Computed values

Within r²SCAN on r²SCAN+rVV10 geometries, a surface Si atom (bonded to 3 O, and to C of the adsorbate; 1.2 Å below the adsorbate-free surface's top heavy atom) beside reacted InMe3 (split into C2H6In (on O) and CH3 (on Si)) on CH3-terminated amorphous SiO2 (4.1 Si-CH3 nm⁻²) (coverage 0.69 per nm²) (remark: one small patch, and a learned potential made the glass; other products may be lower) is found to have a Bader charge of Si (ground state) of 3.13 e and a Bader charge of Si (with the core hole, counting its charge) of 3.05 e.
Within r²SCAN on r²SCAN+rVV10 geometries, a surface Si atom (bonded to 3 Si, and to N of the adsorbate; 0.4 Å below the adsorbate-free surface's top heavy atom; one of 2 alike) beside intact adsorbed Ti(NMe2)4 on bare Si(100) p(2×2) surface with tilted dimers (coverage 0.85 per nm²) (remark: partly dissociated, with a bond stretched by over 18%) is found to have a Bader charge of Si (ground state) of 0.41 e and a Bader charge of Si (with the core hole, counting its charge) of -0.50 e.